Within r2SCAN meta-GGA, Mo$_2$WNb$_3$ (No. 74) is found to have an optical dielectric constant (real part, 633 nm) of -3.8 and an imaginary part of the relative permittivity at 633 nm of 19.
Within r2SCAN meta-GGA, Co$_2$Ti$_3$Zr$_2$ (No. 12) is found to have an optical dielectric constant (real part, 633 nm) of -0.50 and an imaginary part of the relative permittivity at 633 nm of 25.